First-principles data

* Rh4Cu [I4/m, tetragonal]: MACE-MPA-0 (machine-learned potential) bulk modulus 236 GPa
* Cu3TaSSe3 [R3m, rhombohedral]: r2SCAN bulk modulus 39 GPa
* La3Pd2CuIn3 [P-62m, hexagonal]: PET-OMAD-S (machine-learned potential) bulk modulus 79 GPa
* La2AuSi2 [C2/m, monoclinic]: PET-OMAD-S (machine-learned potential) bulk modulus 68 GPa